Calculations on Cu$_{4}$GeO$_{8}$ (F$\bar{4}$3m) with r2SCAN meta-GGA yield a largest atomic moment of 0.94 μB, a magnetisation of 0.00 T and a lead of parallel spins over the best other order of -17.5 meV per magnetic atom.
Calculations on TiMnFe$_{2}$Sb$_{2}$ (Pmm2) with DFT (PBE) yield a density of 7.25 g/cm³, an energy above competing phases of 378 meV/atom, a cohesive energy of 3.88 eV/atom and a states at Fermi level of 0.78 per eV per atom.
With r2SCAN meta-GGA, we obtain for MgPtSn (F-43m) a volume of 20.8 Å³ per atom.
With r2SCAN meta-GGA, we obtain for CoZr4S8 (Pm) a density of 4.08 g/cm³, an energy above competing phases of 19 meV/atom and a cohesive energy of 5.57 eV/atom.